Crystal & Symmetry & Functional & Formation energy [eV/atom] \\
\hline
Mg3TaIr4 & P4/mmm & DFT (r2SCAN) & -0.62 \\